Calculated properties

- Sn3SeS2 (P21): DFT-HSE06 formation energy -0.41 eV/atom